r2SCAN meta-GGA predicts that Sc3Hf2N4(31-2) [No. 12] has a WF of 2.86 eV.

r2SCAN meta-GGA gives the (112) surface of SrZnH4 [I41/a] a surface energy per unit area of 0.40 J m-2.